Computed values

## Zr2AuGa2 (space group P4/mbm)
r2SCAN meta-GGA results
mean Bader charge on zirconium atoms: 1.42 e
mean Bader charge on gold atoms: -1.45 e
mean Bader charge on gallium atoms: -0.69 e

## Th2Zn17 (space group R-3m)
r2SCAN meta-GGA results
electronic density of states at the Fermi level N(E_F): 0.21 per eV per atom

## VFe5Rh6 (space group P2/m)
r2SCAN meta-GGA results
vanadium 3d occupation number per atom: 3.7
centroid of the occupied V 3d PDOS (E_F = 0): -2.40 eV
iron 3d occupation number per atom: 6.4
centroid of the occupied Fe 3d PDOS (E_F = 0): -3.85 eV
rhodium 4d occupation number per atom: 8.4
centroid of the occupied Rh 4d PDOS (E_F = 0): -3.16 eV

## Sr3CaMn2O5S2 (space group I-4m2)
r2SCAN meta-GGA results
bandgap pressure coefficient α_P: 10.1 meV/GPa
computed ∂E_g/∂(ln V): -0.93 eV
computed dE_g^dir/d ln V: -0.50 eV
fractional change in magnetic moment per fractional change in volume: 0.21
inverse volume compressibility: 92.2 GPa

## β-Ba3Ge4
r2SCAN meta-GGA results
B/G ratio: 1.76
longitudinal sound velocity v_L: 3.40 km s⁻¹
S-wave velocity V_S: 1.93 km s⁻¹
Debye velocity: 2.15 km s⁻¹
characteristic Debye temperature Θ: 201 K
theoretical minimum κ_L: 0.40 W/(m·K)

## Mg2WCo5B2 (space group P4/mbm)
r2SCAN meta-GGA results
V_zz at the Mg nucleus: 0.44 ×10²¹ V/m²
EFG asymmetry (Mg): 0.56
Mg NQCC (absolute value): 2.14 MHz
highest Mg NQR frequency: 0.608 MHz
V_zz at the W nucleus: -16.3 ×10²¹ V/m²
EFG asymmetry (W): 0.00

## TiAg4 (space group I4/m)
r2SCAN meta-GGA results
modulus of elasticity in shear: 42.9 GPa
E-modulus: 114 GPa
Poisson's ratio (μ): 0.33
volumetric mass density: 9.36 g/cc
inverse volume compressibility: 111 GPa
universal anisotropy factor A_U: 1.2

## Ca2Cu5Zn12 (space group R-3m)
r2SCAN meta-GGA results
PDOS(E_F) of calcium 3d orbitals per eV per atom of Ca: 0.67
PDOS(E_F) of copper 3d orbitals per eV per atom of Cu: 0.072
PDOS(E_F) of zinc 3d orbitals per eV per atom of Zn: 0.007